Computed values

the decomposition of adsorbed SiHCH3 to adsorbed SiCH3 and adsorbed H on silicon-terminated HfSi(210) (indexed with b < c < a) was studied in RPBE//rev-vdW-DF2 (remark: not checked against measurements), where its reaction energy (each species adsorbed separately) equals 0.64 eV.
The band of the Si-O stretch of OH bonded to Si (mixed with the bend of OH bonded to Si; motion of the slab's own bonds; the lower in wavenumber of 2 such; one mode per cell) at the reacting site before the step O-Hf(C5H5)2Cl* + H2O → O-Hf(C5H5)2(OH)* + HCl (earlier: HfCp2Cl2 binds at O-H and loses Cl as HCl) on hydroxylated α-cristobalite SiO<sub>2</sub>(101) (single silanols, 4.9 OH/nm²) (cell area 1.6 nm²) was studied in PBEsol, where its mean length of the stretching bonds equals 1.635 Å.